Computed values

β-Ga2O3, vacancy–Zr complex (Va_Ga–Zr_Ga), first Ga site 4-coordinate by O, mean 1.84 Å, second Ga site 4-coordinate by O, mean 1.84 Å, spin-only moments 2 μB (charge 0) and 1 μB (charge -1) by DFT (r2SCAN) (remark: it has rearranged away from the named sites; one charge is never the lowest (negative U); such energies were too low in their lab check) => vertical photoluminescence energy for electron capture at charge 0 1.17 eV
N_O near the a-HfO2/a-InGa3Zn2O8 interface, distance to interface 1 = 2.3 Å, in a-InGa3Zn2O8, nearest neighbors 2 × Ga, 1 × In by hybrid DFT (HSE06) (remark: one site in one model) => net spin moment, q = +2 1 μB, d_min of the N atom (bond to O, q = +2) 1.326 angstrom, intrinsic atomic orbital (IAO) partial charge of N in charge state +2 -0.27 e, max. Hirshfeld spin per atom (N, q = +2) 0.64 μB
the aqueous cleavage of the Si-N bond of Si(NH2)3-NH2 (a cluster model of silicon nitride) by F⁻, 2 further explicit waters, etchant at 1 mol/L, associative path by LC-ωPBE-D3(BJ)/SMD//B3LYP-D4 (remark: this method missed its lab check; the change with temperature is unreliable; ωB97M-V's Si-N barriers are far below those from measured etch rates) => log10 of the Eyring rate constant per bond (s⁻¹) at 80 °C and 1 M etchant 0.4
gas-phase protolysis Rh(cod)Cp + HBr → Rh(cod)Br + CpH, cod: 1,5-cyclooctadiene by ωB97X-D3(BJ) => entropy of reaction at 298 K and 1 bar 39.8 J/(mol K), zero-point vibrational energy contribution to the heat of reaction 8.8 kJ mol⁻¹
non-crystalline Ga-Zn oxide of metal composition Ga:Zn = 5:1, O atom (neighbours Ga at 1.86 Å (which has 4 O), Ga at 1.89 Å (5 O), Zn at 2.04 Å (4 O)), pristine, quenched model 2, 1 eV broadening, energies calibrated against the measured ZnO peak by r2SCAN with half a core hole (remark: such values missed their lab check; a learned potential made the glass) => O K-edge absorption threshold (taken at a cross-section of 0.25 Mb) 532.59 eV, center of gravity of the O K-edge absorption from 528 to 548 eV 538.84 eV, energy of the 1st of 3 peaks in the oxygen K-edge X-ray absorption spectrum 535.3 eV, photon energy of O K-edge absorption peak 2 of 3 537.5 eV, oxygen K-edge NEXAFS peak position (3rd peak out of 3) 540.4 eV
AuAl2 in Fm-3m, vacancy-assisted Ge migration, replacing aluminum, with an aluminum-site vacancy as its partner by DFT (r2SCAN) (remark: not checked against measurements; activation energies built on it missed their lab check) => Em (3D) 1.15 eV, highest saddle-point energy for solute jumps, relative to the most stable solute–vacancy pair 1.15 eV
hafnon (HfSiO4), Ti incorporated on the Hf sublattice (Ti_Hf), charge -1, spin 1/2, about D2d symmetry, nucleus: Si with 4 O at 1.61 to 1.63 Å, 3.6 Å from the atom with the most spin, mean of 4 alike by PBEsol on HSE06 geometries => spin-up minus spin-down electron count in the atom's Voronoi cell 0.003 electrons
HfO2 film on the GaN(0001) substrate, O atom (bonded to 3 Hf at 2.05 to 2.14 Å; 3.0 Å from the defect's centre; 1.5 Å into the amorphous HfO2 from the interface at the N face (000-1) of GaN) at an N dangling bond (backed by three Ga) (charge -1; 1.1 Å into the GaN from the interface at the N face (000-1) of GaN) in a stack by HSE06 ΔSCF (remark: atoms' shifts narrowly missed their lab check; one small model of the interface) => O 1s core-level shift (CLS) referenced to the same atom in the defect-free cell -0.19 eV
CH2CHCCH2 adsorbed on Rh(211) precovered with 5.6 O per nm², 1.07 nm² cell by rev-vdW-DF2 (remark: this method missed its lab check on clean surfaces; the layer rearranges into a higher form than its reference, and a lower one may exist; the search may have missed a lower arrangement of the layer) => energy of formation from CH4(g) and H2(g) 3.48 eV, coverage-induced change in adsorption energy from the clean surface (positive if weaker) 0.56 eV
Cl adatom on the Al-terminated (100) surface of NiAl by rev-vdW-DF2 (remark: this method missed its lab check) => chemisorption or physisorption energy (negative if bound) -4.32 eV, energy of formation from HCl(g) and H2(g) -2.04 eV
C_O + H near the a-Al2O3/bixbyite-In2O3(001) interface, 0.4 Å into the a-Al2O3 from interface 1 by hybrid DFT (HSE06) (remark: one site in one model; a metastable level; the passivant doesn't stay bonded at the defect; a nearby site is lower; a lower state of another sort isn't counted; includes a wider rearrangement of the stack; an unsure charge correction; its depth differs with its charge; this method missed its lab check) => ε(+7/+6) relative to the valence band maximum of bixbyite In2O3 2.04 eV
gaseous ScCl2(NMe2)⁻, doublet, anion of: dichloro(dimethylamido)scandium by ωB97X-D3(BJ) => Sc–Cl distance (center to ligand) 2.419 angstrom, Sc–N distance 2.041 angstrom, Cl–Sc–Cl angle 128 degrees, Cl–Sc–N angle 116 degrees
Ta2AlC in P63/mmc, Cl trapped at a vacancy of Al, Cl next to 3 Ta by PBEsol on rescaled r2SCAN geometries (remark: not checked against measurements) => ZPE-uncorrected E_bind(Cl_i–vacancy) with attraction taken as positive 2.64 eV, Cl–vacancy binding energy (relative to interstitial Cl, positive for attraction, with r2SCAN ZPE correction) 2.64 eV
reconstructed clean β-Si3N4(0001), one impact of a neutral 75 eV Ar atom, perpendicular impact aimed 0.1 Å from the highest Si atom, trajectory 0.10 Å from an Si lying 0.6 Å below the top and 1.66 Å from an N at the top, slab temperature 0 K by r2SCAN molecular dynamics (remark: not checked against measurements; the slab is thin for this impact; one trajectory, not a mean) => kinetic energy of the scattered Ar 1.77 eV, Ar energy retention on reflection 2.4 %, angle of emergence of the backscattered Ar from the normal 25 degrees, angle through which the reflected Ar projectile is deflected from its original direction 155 degrees
extra Ir atom in amorphous hydrogenated SiC (SiC:H) containing 42% H, charge 0 e, most stable site in each amorphous cell, cell-averaged by PBEsol on r2SCAN geometries (remark: not checked against measurements; the glass is a bond-switching model; charge or spin leaves the guest in some cells) => dissolution energy relative to bulk Ir 0.98 eV, solution energy referenced to the isolated Ir atom -7.39 eV
α-AlF3(01-12) with a single AlF3 ad-unit, ligand transfer F* + TiCl4 → Cl* + TiFCl3, which hands Cl to the added Al atom (originally bonded to 5 F; already with 2 Cl in place of as many F), 1.92 nm² supercell by r2SCAN+rVV10 (remark: this method missed its lab check on barriers; a higher saddle may lie on the way; a lower path may exist; other bonds change too; the barrier may be largely the molecule's release from another site; the product has a lower form) => Ea,overall (largest rise from any state to a later one, incl. desorption) 2.61 eV